Calculated properties

diamond cubic Si (space group Fd-3m, no. 227), (Ag<sub>Si</sub>–H<sub>i</sub>) defect complex, charge +1, spin 1/2, about C1 symmetry, nucleus: Si with 4 Si at 2.33 to 2.36 Å, 6.14 Å from the atom with the most spin | r2SCAN on HSE06 geometries | spin density integrated over the atom's Voronoi cell: 0.030 electrons